Computed values

Compound & Symmetry & Method & Result \\
\hline
RbAuSeSO$_8$ & P1 & PBEsol & bulk modulus B$_0$ 13 GPa \\
SrAl$_2$ & I4$_1$/amd & BLYP & DOS within ~0.2 eV of E$_F$ 0.677 states/eV per atom \\
BaSeI & Immm & r²SCAN & volume 42 Å³ per atom \\
LaBr$_2$Cl & Cmcm & PBEsol & m$_h$* (harmonic average over directions) 0.754 mₑ; arithmetic mean of the Voigt and Reuss shear moduli 8.21 GPa; aggregate Young's modulus Y (VRH) 20.68 GPa; max. Γ phonon freq. (computed cell) 223.1 1/cm; polycrystalline Poisson's ratio ν (Hill average) 0.259; polycrystalline longitudinal elastic wave velocity v$_l$ 2.355 km/s \\